First-principles data

r2SCAN run on Al on Zn's site near the interface of amorphous HfO2 on amorphous InGaZn4O7, 2.3 Å into the amorphous InGaZn4O7 from interface 1 (remark: one site in one model; shallow levels aren't counted) finished: stable defect charge from VBM to CBM of amorphous InGaZn₄O₇ = 1 e
r2SCAN run on H_i near the a-Al₂O₃/a-InGaZn₄O₇ interface, z = 3.9 Å into a-Al₂O₃ (z = 0 at interface 1), nearest bonded atoms 1 O at q = +1 and 2 Al at q = -1 (remark: one site in one model; shallow levels aren't counted) finished: stable defect charge from VBM to CBM of amorphous InGaZn₄O₇ = 1 e